First-principles data

When SnSi2 in Imma, orthorhombic (applied [100]–[001] shear of +4.5%) is calculated with DFT-PBEsol, the density of states within about 0.2 eV of the Fermi level is 0.137 states/eV per atom, the energy relative to the unstrained cell is 7.658 meV/atom and the shear stress is 2.184 GPa.
We ran DFT-PBEsol on gamma-TiCu (2 GPa) and found that its density of states within about 0.2 eV of the Fermi level is 0.608 states/eV per atom and its mean Fermi velocity is 3.766 10⁵ m/s.
When Mn3AlC in Pm-3m, cubic is calculated with DFT-r2SCAN, the density of states within about 0.2 eV of the Fermi level is 0.540 states/eV per atom, the spin polarisation near the Fermi level is -35.81 % and the largest spin moment on one atom is 3.229 μB. When Mn3AlC (Pm-3m) is measured, the ordered moment is 1.25 μB (perovskite type, for Mn).
We ran LDA (VWN) on KLaTiNbO6 in F-43m and found that its density of states within about 0.2 eV of the Fermi level is 0.211 states/eV per atom.
We ran optB86b-vdW on FePtPdNi in Pmmm, orthorhombic (under uniaxial strain of +2% in the [001] direction) and found that its density of states within about 0.2 eV of the Fermi level is 0.911 states/eV per atom, its mean Fermi velocity is 2.862 10⁵ m/s, its spin polarisation near the Fermi level is -60.53 % and its largest spin moment on one atom is 3.157 μB.
We ran DFT (LDA) on In2MnFeO6 in P-6m2 (remark: doubtful) and found that its density of states within about 0.2 eV of the Fermi level is 0.099 states/eV per atom and its spin polarisation near the Fermi level is -37.82 %.
When TaWS2Se2 in C2/m, monoclinic is calculated with PBE+D3(BJ), the density of states within about 0.2 eV of the Fermi level is 0.491 states/eV per atom.
When BaCuTiO4 in I4mm, tetragonal (8 GPa) is calculated with r²SCAN+rVV10 (remark: doubtful), the density of states within about 0.2 eV of the Fermi level is 0.090 states/eV per atom.